Calculated properties

- Al3As2Sb (space group P3m1), +2% biaxial strain in the (0001) plane, other dimensions held: r2SCAN meta-GGA calculated band gap Eg 1.02 eV
- AgAlSe2 (space group P3m1), +1.5% uniaxial strain along [1-100], other dimensions held: PBEsol+D3(BJ) calculated band gap Eg 0.80 eV; vs observed: unstrained AgAlSe2 (chalcopyrite, I-42d): band gap = 2.55 eV
- Mg-Ir compound MgIr3 (space group Imm2), -1.5% biaxial strain in the (001) plane: HSE06 hybrid DFT calculated band gap Eg 0.00 eV
- strontium aluminosilicate (space group P-3): r2SCAN0 calculated band gap Eg 7.85 eV
- rhombohedral lead zirconium oxide (space group R3m): HSE06 hybrid DFT calculated band gap Eg 4.21 eV
- K3F2Br (space group Immm): HSE06 hybrid DFT calculated band gap Eg 5.96 eV
- Be4SO3 (space group Amm2), +2% biaxial strain in the (001) plane: HSE06 hybrid DFT calculated band gap Eg 4.32 eV
- AlB2N3 (space group P3m1), +1% biaxial strain in the (11-20) plane: evGW0@r2SCAN calculated band gap Eg 4.72 eV